Calculated properties

Formula	Symmetry	System	Functional	Remark	Work function [eV]
TaPt2	-	(001) film, about 10 Å thick	BEEF-vdW	-	5.11
Ni3AgSn2Bi	Cm	(010) surface, 4.2 Å film	r2SCAN meta-GGA	-	4.45
hexagonal Y-Ni-In compound Y3NiIn5(10-10)	P-62m, #189	6.4 Å film	HSE06 hybrid DFT	-	3.77
trigonal Pt-Ag compound Pt7Ag2(0001)	P-31m, #162	13.8 Å film	rev-vdW-DF2	-	6.01
Sc6GeS5	C2/m	(010) surface, 11.0 Å film	DFT (PBEsol)	-	3.08
Hf8Al	I4/mmm	(101) surface, 7.8 Å film	TASK	-	3.11
tin telluride SnTe5	-	thin (100)-oriented layer, about 11 Å thick	SOGGA	-	4.89
tetragonal lanthanum platinum gold silicide LaPtAuSi2(100)	P4/nmm, #129	12.9 Å film	DFT (PBEsol)	-	4.18
Ti3InS6	R-3	(11-20) surface, 5.8 Å film	rev-vdW-DF2	-	4.74
LaAuIn	-	(001) film, about 12 Å thick (on the ordered crystal's own axes)	PBEsol+D4	-	3.09
orthorhombic Ti-Co compound Ti2Co7(001)	Fmmm, #69	11.6 Å film	r2SCAN meta-GGA	doubtful	4.59
W2Mo	Cmcm	(001) surface, 8.9 Å film	DFT-LDA	-	4.64